{"compound": "amorphous HfO2 with 6.7 F per nm²", "system": "ligand transfer F* + SiBr4 → Br* + SiFBr3, which hands Br to a top Hf atom (originally bonded to 5 F and 1 O), 1.19 nm² cell", "method": "HSE06-D3(BJ)//r2SCAN+rVV10", "remark": "not checked against measurements; one patch of a glass that a learned potential made; the surface is metastable, as it has a lower form", "adsorption energy of the unreacted molecule (negative = exothermic) [eV]": -0.96, "energy of the separated products relative to the separated reactants [eV]": -0.30, "reaction energy with products still adsorbed, relative to the separated reactants [eV]": -1.12, "desorption energy (E_des) of the gas-phase product [eV]": 0.82}
{"compound": "Nb", "space_group": "Im-3m", "system": "free-standing 1.88 nm thick (110) film, 8 atomic layers, 300 K, current along [001]", "method": "r2SCAN meta-GGA", "remark": "not checked against measurements", "Sharvin conductance per unit width [G₀/nm]": 40.5, "ballistic Landauer conductance per cross-sectional area G/A [×10¹⁵ S/m²]": 1.67, "ratio of ballistic conductance per cross-sectional area to that of the bulk": 0.875, "conductivity normalised by its bulk value at the same constant τ": 0.805}
{"compound": "(2×1) Si(100) with one hydrogen atom chemisorbed on each atom of the surface dimers", "system": "etch step (*Si)2(*SiH)SiI + HI(g) → (*Si)2SiI2 + *SiH2 (HI breaking the Si-Si dimer bond), supercell cross-section 1.18 nm²", "method": "r2SCAN+rVV10", "remark": "not checked against measurements", "relative energy of the product (separated reactants = 0) [eV]": -0.15}
{"compound": "amorphous SiOCN with 11% H (modelled as Si40O40N18C10H14)", "system": "reaction Si-O + HF → Si-F + H-O of one molecule with one Si-O bond, at one 1.62 Å bond picked as typical, with the attacked Si bonded to 3 O and 1 N, and the leaving O to 2 Si at an angle of 120° to the bond", "method": "transition-state theory on r2SCAN+rVV10", "remark": "not checked against measurements; the glass is a bond-switching model; the attacked bond doesn't fully break; a higher saddle may lie on the way; no tunnelling or back reaction", "base-10 logarithm of the ZPE-inclusive rate prefactor in s⁻¹ at 25 °C": 12.3, "base-10 logarithm of the unimolecular rate constant in s⁻¹ for reaction of the pre-reactive complex at 400 °C": 0.2, "reaction rate per bond at 400 °C in equilibrium with a gas reservoir at 1 bar (log10 of the value in s⁻¹)": -2.9, "base-10 logarithm of the ZPE-inclusive rate prefactor in s⁻¹ at 400 °C": 11.8, "base-10 logarithm of the unimolecular rate constant in s⁻¹ for reaction of the pre-reactive complex at 900 °C": 5.0, "reaction rate per bond at 900 °C in equilibrium with a gas reservoir at 1 bar (log10 of the value in s⁻¹)": 0.6}
{"compound": "a regular Si-O bond near the interface of amorphous La2O3 on amorphous SiO2", "system": "2.7 Å into the amorphous SiO2 from interface 1, total charge 0, reaction: Si-O + a free H atom → Si• + H-O", "method": "r2SCAN + transition-state theory with a kT/h prefactor", "remark": "one path at one site in one model; an end point may not be fully relaxed; may include a change elsewhere in the stack; more than one step, with one saddle converged; not checked against measurements", "zero-point-corrected log10 of the reverse reaction rate in s⁻¹ at 125 °C": 9.3, "zero-point-corrected log10 of the reverse reaction rate in s⁻¹ at 400 °C": 11.0}
{"compound": "Si at the coincidence interface of Ru(0001) with Al-terminated α-Al2O3(0001)", "system": "Γ = 1/0.76 atoms/nm², 3:1 interface supercell, twisted by 30°, Al2O3 lattice strained -1.6% and -1.6%", "method": "r2SCAN meta-GGA", "remark": "not checked against measurements; an idealized interface, with no sites tried inside the Al2O3; the cell's two interfaces act on each other across the thin layer", "free-surface segregation energy of a solute from a substitutional site in bulk Ru to the Ru fracture surface (negative if bound) [eV]": -1.17}
{"compound": "B1 MgO", "system": "interstitial O (O(i)), energetically preferred configuration in each charge state", "method": "DD-r2SCAN", "remark": "the supercell may bias an open shell's anisotropy; not checked against measurements", "lower bound over defect orientations of the formation energy change per unit tensile biaxial strain in the (001) plane, charge +1, Fermi level at VBM [meV/%]": -252, "upper bound over defect orientations of the formation energy change per unit tensile biaxial strain in the (001) plane, charge +1, Fermi level at VBM [meV/%]": -185, "minimum ∂E_form/∂ε over orientations, uniaxial tension along [110] with lateral relaxation, charge state +1, Fermi level at Ev [meV/%]": -137, "upper limit over orientations of the formation energy vs. tensile strain slope, uniaxial stress along [110], charge +1, Fermi energy at the valence band edge [meV/%]": -68}
{"compound": "gas-phase reaction V(NtBu)(NMe2)3 → V(NtBu)(NMe2)2 + NMe2", "method": "a collision-limit estimate on ωB97M(2)//PBE0-D3(BJ)", "remark": "not checked against measurements; far from the other functionals", "log₁₀ of the upper-bound high-pressure-limit rate coefficient in s⁻¹ at 200 °C": -14.9, "log₁₀ of the upper-bound high-pressure-limit rate coefficient in s⁻¹ at 300 °C": -8.7, "log₁₀ of the upper-bound high-pressure-limit rate coefficient in s⁻¹ at 400 °C": -4.4}
{"compound": "amorphous indium gallium zinc oxide with an atomic ratio of In:Ga:Zn = 1:1:4", "system": "H atom (neighbours Zn at 1.65 Å (which has 3 O), Zn at 1.87 Å (4 O); nearest O at 2.53 and 2.72 Å) at interstitial H (charge -1; as H on metal; nearest metals Zn at 1.6 Å, Zn at 1.9 Å, Zn at 2.6 Å, Zn at 2.8 Å and Zn at 2.9 Å)", "method": "LAK on r2SCAN geometries", "remark": "such values missed their lab check, which had only other elements; a learned potential made the glass; usually not the lowest form at this charge; includes a lasting rearrangement of the glass", "²H quadrupolar coupling constant (C_Q) [MHz]": 0.056, "electric-field-gradient (EFG) asymmetry η": 0.26}
{"compound": "HfO2:Sn (6.25 cat%) in the monoclinic P21/c phase", "system": "epitaxially strained to the (001) plane of the polar phase at -2% biaxial strain, in its own lowest-energy orientation, single Hf30Sn2O64 SQS", "method": "r2SCAN+rVV10", "density ρ [g/cm3]": 10.307, "effective frequency of the polar lattice vibrations [cm^-1]": 362}
{"compound": "O-terminated TiN(111) (1 ML of O on the sites of the next N layer, with H on one third of the O atoms)", "system": "N atom (in N2, which has no bond to the surface; bonded to N; accepting an H bond from O; one of 2 alike) of reacted N2O (split into N2 (with no bond to the surface) and O (on Ti)), at a coverage of 1.08/nm²", "method": "r2SCAN ΔSCF on r2SCAN+rVV10 geometries", "remark": "not checked against measurements; an idealized termination; other products may be lower", "ΔBE_initial(N 1s) vs N bonded to N in gas-phase N2O (adsorbate-free surface WF added) [eV]": -0.25}
{"compound": "gaseous Al(SiH3)Cl2⁺", "system": "doublet, cation of: dichloro(silyl)aluminium", "method": "ωB97X-D3(BJ)", "Al–Si separation [Å]": 2.764, "Al(center)–Cl(ligand) distance [Å]": 2.027, "Cl–Al–Cl angle [deg]": 146, "Cl–Al–Si interatomic angle [deg]": 107}
{"compound": "the reaction CCHOH* → CHC* + OH* on Ru(0001)", "method": "harmonic transition-state theory on rev-vdW-DF2", "remark": "this method missed its lab check on barriers", "log10 of the forward rate coefficient in s⁻¹ at 200 °C": 6.5, "log10 of the forward rate coefficient in s⁻¹ at 300 °C": 7.6, "log10 of the forward rate coefficient in s⁻¹ at 400 °C": 8.4, "300 °C reverse rate constant per site at unit coverages, log10(k/s⁻¹)": 2.2}
{"compound": "Ir", "space_group": "Fm-3m", "system": "Ag on Ir's site", "method": "RPBE + defect scattering theory", "Δρ0/c in the dilute limit [μΩ cm per at.%]": 3.31}
{"compound": "reaction Pt(CH3)2(cod)* → Pt(CH3)2* + cod* on Si-terminated PtSi(011) (axes b < a < c)", "system": "cod: 1,5-cyclooctadiene", "method": "harmonic transition-state theory on optB88-vdW//rev-vdW-DF2", "remark": "the same calculation in rev-vdW-DF2 missed its lab check on barriers; a pose with a barely broken bond is lower; it probably has a faster way to split; DFT didn't follow the whole path; the saddle is mainly another motion than the bond's breaking", "300 °C reverse rate constant per site at unit coverages, log10(k/s⁻¹)": -4.3}
{"compound": "loss of one Br atom from adsorbed AlHBr2 to the surface, forming AlHBr* and Br*, on Al-terminated Al3Ta(110)", "method": "r2SCAN+rVV10//rev-vdW-DF2", "remark": "this method puts whole depositions too far uphill", "ΔE of reaction with adsorbates at infinite separation [eV]": 0.62}
{"compound": "the reaction CH3C(CH2)CH3* → CH3C(CH)CH3* + H* on Rh(111)", "method": "optB88-vdW//rev-vdW-DF2", "remark": "not checked against measurements", "ΔE of reaction with adsorbates at infinite separation [eV]": -0.06}
{"compound": "third transition state in the aqueous cleavage of the Si-O bond of Si(OH)F2-OSiH3 (a cluster model of SiO2) by F⁻", "system": "3 further explicit waters, etchant at 1 mol/L, associative path; at this point: 2 H transfers", "method": "B3LYP-D4/C-PCM", "internuclear distance of the scissile Si–O bond to the leaving group [Å]": 1.852, "imaginary frequency magnitude [cm^-1]": 540}
{"compound": "Ti substituting for Si at the coincidence interface of C54 TiSi2(001) with Si-terminated 3C-SiC(111)", "system": "most stable site, one antisite atom per 0.59 nm², matched at 3:7 surface cells, rotated by 10.7°, SiC strained by 1.6% and 1%, with a the shortest axis and c the longest", "method": "r2SCAN meta-GGA", "remark": "an idealized interface, with no sites tried inside the SiC", "distance from the Ti antisite atom to the nearest Si atom [Å]": 2.51, "distance from the Ti antisite atom to the nearest other Ti atom [Å]": 2.84, "distance from the Ti antisite atom to the nearest C atom [Å]": 3.05, "Bader charge of the Ti antisite [e]": 1.21, "local magnetic moment (Hirshfeld) on the Ti antisite atom [μB]": 0.00, "Voronoi volume at the Ti antisite site [Å³]": 15.4}
{"compound": "(10-10)-cut slab of B4 (wurtzite, P63mc) ZnO with 6 cationic layers and vacuum on both sides", "system": "uncapped, lattice free to relax in plane, pre-relaxation areas", "method": "PBEsol on r2SCAN+rVV10 geometries", "remark": "not checked against measurements", "surface energy γ (mean of both faces) [J/m2]": 0.98, "energy relative to bulk wurtzite (P63mc) [meV per cation]": 172.0, "absolute vacuum-level difference between the two surfaces [eV]": 0.00}
{"compound": "clean Si-Co-Si trilayer-terminated CoSi2(111)", "system": "Cl atom (bonded to Si and Co of the surface) of reacted SiMeCl3 (split into CH3Cl2Si (on Co and Si) and Cl (on Co and Si)), at a coverage of 0.91/nm²", "method": "r2SCAN ΔSCF on r2SCAN+rVV10 geometries", "remark": "not checked against measurements; other products may be lower", "core-level Cl 2p3/2 binding-energy shift (relative to Cl bonded to Si in gaseous SiMeCl3, after adding the adsorbate-free surface's work function) [eV]": -2.13, "initial-state part of the Cl 2p3/2 shift (relative to Cl bonded to Si in gaseous SiMeCl3, after adding the adsorbate-free surface's work function) [eV]": 1.00, "final-state (screening) part of the Cl 2p3/2 shift (relative to Cl bonded to Si in gaseous SiMeCl3, after adding the adsorbate-free surface's work function) [eV]": -3.13}
{"compound": "amorphous InGaZnO4 (cooled at 3 K/ps)", "system": "Ga atom (bonded to 4 O at 1.83 to 1.86 Å) (the higher in coupling of 2 such), defect-free, quenched sample 7", "method": "LAK on r2SCAN geometries", "remark": "such values missed their lab check; a learned potential made the glass", "⁷¹Ga quadrupole coupling C_Q (eQV_zz/h) [MHz]": 12.8}
{"compound": "amorphous SiO2 with 4.1 OH per nm²", "system": "C atom (in a molecule with no bond to the surface; bonded to H, 2 C and Ru; one of 10 alike) of intact adsorbed RuCp2, coverage 0.69 per nm²", "method": "PBEsol ΔSCF on r2SCAN+rVV10 geometries", "remark": "its lab check passed, but had no case like this; one small patch, and a learned potential made the glass; the surface is metastable, as it has a lower form", "C 1s core-electron binding energy (CEBE) from the adsorbate-free substrate's vacuum level on a scale anchored to one measured line [eV]": 290.38}
{"compound": "4H-SiC", "system": "W interstitial defect (W(i)), 4H polytype, charge +3, spin 1/2, about Cs symmetry, nucleus: Si with 4 C at 1.83 to 1.99 Å and 1 W at 2.50 Å, 2.5 Å from the atom with the most spin, mean of 2 alike", "method": "HSE06 hybrid DFT", "remark": "the isotropic part lacks core polarization", "²⁹Si A-tensor principal component of least magnitude [MHz]": 11.5, "middle principal silicon-29 HFC value by magnitude [MHz]": 14.2, "²⁹Si principal hyperfine coupling constant of largest magnitude [MHz]": 15.6}